Simulation summary

According to r²SCAN, a sulfur–vacancy defect pair (S_Si–V_Si) in 4H-SiC (P6_3mc) (in the lowest form on its migration path) (remark: a rival form or path lies close; not checked against measurements) has a lowest principal value of the elastic dipole (positive if it expands the crystal) (charge -2, Fermi level at the valence band top) of -8.5 eV, a middle principal value of the elastic dipole (positive if it expands the crystal) (charge -2, Fermi level at the valence band top) of -1.0 eV and a highest principal value of the elastic dipole (positive if it expands the crystal) (charge -2, Fermi level at the valence band top) of 5.3 eV.
According to r²SCAN, an arsenic–zinc defect pair (As_Si–Zn_Si) in diamond cubic Si (in its lowest form at each charge) (remark: the spin is unsure) has a lowest principal value of the elastic dipole (positive if it expands the crystal) (charge +1, Fermi level at the valence band top) of 0.2 eV, a middle principal value of the elastic dipole (positive if it expands the crystal) (charge +1, Fermi level at the valence band top) of 0.2 eV and a highest principal value of the elastic dipole (positive if it expands the crystal) (charge +1, Fermi level at the valence band top) of 7.7 eV.
According to HSE06, a nitrogen–vacancy defect pair (N_O–V_O) in monoclinic ZrO2 (P2_1/c) (in its lowest form at each charge) (remark: the supercell may bias an open shell's anisotropy; not checked against measurements) has a lowest principal value of the elastic dipole (positive if it expands the crystal) (charge 0) of -1.3 eV, a middle principal value of the elastic dipole (positive if it expands the crystal) (charge 0) of -0.7 eV and a highest principal value of the elastic dipole (positive if it expands the crystal) (charge 0) of 1.2 eV.
At the HSE06 level, interstitial Sn in monoclinic HfO2 (P21/c) (in the lowest form on its migration path) (remark: a rival form or path lies close; not checked against measurements) shows a lowest principal value of the elastic dipole (positive if it expands the crystal) (charge +4, Fermi level at the valence band top) of 1.7 eV, a middle principal value of the elastic dipole (positive if it expands the crystal) (charge +4, Fermi level at the valence band top) of 26.4 eV and a highest principal value of the elastic dipole (positive if it expands the crystal) (charge +4, Fermi level at the valence band top) of 36.7 eV.